{"compound": "zinc-blende indium monophosphide", "system": "interstitial Ni, net charge: +1, unpaired electrons: 1", "method": "DFT-PBEsol", "remark": "its small supercell probably lowers the symmetry; from a small supercell, whose images affect the defect strongly; sensitive to a small gap between the defect's levels", "smallest eigenvalue of the on-site force-constant matrix of Ni [eV/Å²]": 2.3, "on-site IFC of Ni (intermediate axis) [eV/Å²]": 4.2, "Ni self-force constant along the stiffest principal axis [eV/Å²]": 7.4}